crystal  symmetry  method  result
stannite Cu2ZnSiTe4  I-42m  the study of doping limits (r2SCAN, against HSE06's band edges)  n-type doping limit below the conduction-band bottom 0.66 eV; p-type doping limit above the valence-band top -0.11 eV
rhombohedral CdGaPS  R3m  the study of doping limits (r2SCAN, against HSE06's band edges)  n-type doping limit below the conduction-band bottom -0.09 eV; p-type doping limit above the valence-band top 0.45 eV; higher doping limit 0.45 eV